We ran PBE0-D3(BJ) on gaseous [V(NCO)4]2 (remark: a ground state's spin is unsure) and found that its shortest V–N bond distance between the central atom and a ligand is 1.832 angstrom, its longest V-N bond length, centre to ligand is 2.165 angstrom, its IAO atomic charge at the V center is 1.45 e, its QTAIM atomic charge q(V) at the central atom is 2.15 e and its distance between the two central atoms is 3.260 angstrom. We ran PBE0-D3(BJ) on gaseous V(NtBu)(NEtMe)3 and found that its shortest V–N bond distance between the central atom and a ligand is 1.630 angstrom, its longest V-N bond length, centre to ligand is 1.874 angstrom, its IAO atomic charge at the V center is 1.22 e and its QTAIM atomic charge q(V) at the central atom is 2.02 e. We ran ωB97X-D3(BJ) on gaseous V(NH2)3⁺ (doublet, cation of: triamidovanadium) and found that its shortest centre–ligand V–N bond distance is 1.783 angstrom, its longest V–N distance from the central atom to a ligand is 1.791 angstrom, its N-V-N bond angle (min.) is 110 degrees and its θ_max(N–V–N) is 117 degrees. When gaseous V(NtBu)(NH2)3 is calculated with PBE0-D3(BJ), the shortest V–N bond distance between the central atom and a ligand is 1.610 angstrom, the longest V-N bond length, centre to ligand is 1.852 angstrom, the IAO atomic charge at the V center is 1.28 e and the QTAIM atomic charge q(V) at the central atom is 2.07 e. When gaseous V(NtBu)(NMe2)3 is calculated with PBE0-D3(BJ), the shortest V–N bond distance between the central atom and a ligand is 1.630 angstrom, the longest V-N bond length, centre to ligand is 1.873 angstrom, the IAO atomic charge at the V center is 1.23 e and the QTAIM atomic charge q(V) at the central atom is 2.02 e.